Computed values

the transition state of the gas-phase reaction MoOF4 + Si(CH3)(OSiH3)3 → MoO(CH3)F3 + SiF(OSiH3)3, singlet path; second reactant: a molecular model of a methyl; surface modeled: a low-k organosilicate
functional: ωB97X-V
remark: another of the model's groups binds in the highest saddle, which may lie too low
breaking Mo–F bond length: 2.14 Å
Mayer bond index of the breaking Mo···F bond: 0.31
breaking Si–C bond length: 2.16 Å
Mayer bond index of the breaking Si···C bond: 0.48
distance between the Mo and C atoms of the bond being made: 2.31 Å
Mayer's bond order for the nascent molybdenum-carbon bond: 0.72

gas-phase reaction MoOF4 + SiH(OSiH3)3 → MoH(O)F3 + SiF(OSiH3)3, second reactant: a molecular model of a hydride; surface modeled: silica
functional: ωB97X-D3(BJ)
reacting Mo-F bond length in reactant 1: 1.84 Å
Mayer bond order of the reacting Mo-F bond in the first reactant: 0.90
Hirshfeld charge of Mo in the first reactant: 1.13 e
Si–H interatomic distance for the bond undergoing reaction in the second reactant: 1.47 Å
BO_Mayer(Si–H) of the reacting bond in reactant 2: 0.97
Si Hirshfeld charge (reaction site, second reactant): 0.56 e

the gas-phase ligand exchange MoOF4 + SiH3N(CH3)2 → MoO(N(CH3)2)F3 + SiH3F
functional: ωB97X-D3(BJ)
reacting Mo-F bond length in reactant 1: 1.84 Å
Mayer bond order of the reacting Mo-F bond in the first reactant: 0.90
Hirshfeld charge of Mo in the first reactant: 1.13 e
Si–N interatomic distance for the bond undergoing reaction in the second reactant: 1.72 Å
BO_Mayer(Si–N) of the reacting bond in reactant 2: 1.11
q_Hirshfeld(Si) in reactant 2: 0.34 e

transition structure for the gas-phase conversion of MoF6 and SiH(NH2)3 into MoHF5 and SiF(NH2)3, singlet path; second reactant: a molecular model of a hydride on nitride; surface modeled: silicon nitride
functional: ωB97X-D3(BJ)
breaking Mo–F bond length: 1.97 Å
Mayer bond index of the breaking Mo···F bond: 0.63
breaking Si–H bond length: 1.63 Å
Mayer bond index of the breaking Si···H bond: 0.40
distance between the Mo and H atoms of the bond being made: 1.80 Å
Mayer's bond order for the nascent molybdenum-hydrogen bond: 0.53

product complex (PC) for the ligand exchange MoOF4(g) + Al(CH3)3(g) → MoO(CH3)F3(g) + Al(CH3)2F(g), singlet state
functional: ωB97X-V
length of the Mo–F bond that is cleaved in the reaction: 2.22 Å
Mayer bond index of the Mo-F bond that the reaction cleaves: 0.33
length of the Al–C bond that is cleaved in the reaction: 3.42 Å
Mayer bond index of the Al-C bond that the reaction cleaves: 0.00
d(Mo–C) for the bond formed by the reaction: 2.11 Å
Mayer bond order of the new Mo–C bond made by the reaction: 1.16

the reactant complex of the gas-phase protolysis MoF5 + HCl → MoClF4 + HF, doublet
functional: ωB97X-D3(BJ)
length of the Mo–F bond that is cleaved in the reaction: 1.82 Å
Mayer bond index of the Mo-F bond that the reaction cleaves: 0.92
length of the H–Cl bond that is cleaved in the reaction: 1.29 Å
Mayer bond index of the H-Cl bond that the reaction cleaves: 0.95
d(Mo–Cl) for the bond formed by the reaction: 2.74 Å
Mayer bond order of the new Mo–Cl bond made by the reaction: 0.36

transition state of the gas-phase ligand exchange MoF6 + Al(N(CH3)2)3 → Mo(N(CH3)2)F5 + Al(N(CH3)2)2F, S = 0 pathway, step 1 of 2
functional: ωB97X-D3(BJ)
length of the Mo–F bond that is cleaved in the reaction: 1.87 Å
Mayer bond index of the Mo-F bond that the reaction cleaves: 0.73
length of the Al–N bond that is cleaved in the reaction: 1.80 Å
Mayer bond index of the Al-N bond that the reaction cleaves: 0.99
d(Mo–N) for the bond formed by the reaction: 3.42 Å
Mayer bond order of the new Mo–N bond made by the reaction: 0.14

[MoOF4···cyclo-(OSiH2OSiH2OSiH2)]‡ transition state on the gas-phase pathway to MoO(OSiH2OSiH2OSiH2F)F3, singlet path; second reactant: a molecular model of a siloxane ring of three Si; surface modeled: silica
functional: ωB97X-V
breaking Mo–F bond length: 2.16 Å
Mayer bond index of the breaking Mo···F bond: 0.30
breaking Si–O bond length: 1.99 Å
Mayer bond index of the breaking Si···O bond: 0.47
distance between the Mo and O atoms of the bond being made: 2.01 Å
Mayer's bond order for the nascent molybdenum-oxygen bond: 0.56